According to r2SCAN meta-GGA, Be-doped GaAlAs2 (P-4m2, 6.25% of Al sites substituted, 6.8×10²⁰ cm⁻³) (ordered-alloy model, periodic arrangement of neutral dopant atoms, cell size and shape as in the undoped r2SCAN bulk) (remark: not checked against measurements) has a change from spin-orbit coupling in the Fermi level's depth in the band (undoped host with as many holes in rigid bands) of 0.087 eV.
According to r2SCAN meta-GGA, Ti-substituted In2O3 (Ia-3, 1.56% of In atoms replaced, dopant density 4.8×10²⁰ cm⁻³) (ordered neutral dopants, site coordinated by 6 O, undoped-host r2SCAN lattice, point symmetry 2) (remark: not checked against measurements; another form is close in energy, and other methods may prefer it) has a change from spin-orbit coupling in the Fermi level's depth in the band (undoped host with as many electrons in rigid bands) of -0.001 eV.
According to r2SCAN meta-GGA, InAlP2, P-4m2 phase, with 3.12% of P replaced by S (6.8 × 10^20 cm^-3) (ordered-alloy model, periodic arrangement of neutral dopant atoms, cell size and shape as in the undoped r2SCAN bulk) (remark: not checked against measurements) has a change from spin-orbit coupling in the Fermi level's depth in the band (undoped host with as many electrons in rigid bands) of 0.024 eV.
At the r2SCAN meta-GGA level, AlSb (F-43m) with Be on 1.56% of the Al sites (2.7×10²⁰ cm⁻³) (periodic array of neutral dopants, at the undoped r2SCAN+rVV10 lattice) (remark: not checked against measurements) shows a change from spin-orbit coupling in the Fermi level's depth in the band (undoped host with as many holes in rigid bands) of 0.101 eV.